DFT results

When the reaction CHCHCHC* → C2H2* + CHC* on Al/Rh-terminated RhAl(110) is calculated with rev-vdW-DF2 (remark: this method missed its lab check; a much lower path may exist), the E_TS − E_IS, with the adsorbed reactant as initial state is 1.39 eV. When the cleavage of one H atom from adsorbed SiH4 to form SiH3* and H* on the Sc/Si termination of ScSi(010) (axes chosen so that c < a < b) is calculated with RPBE//rev-vdW-DF2, the E_TS − E_IS, with the adsorbed reactant as initial state is 0.31 eV and the transition-state energy relative to the gas-phase reactant is -0.32 eV.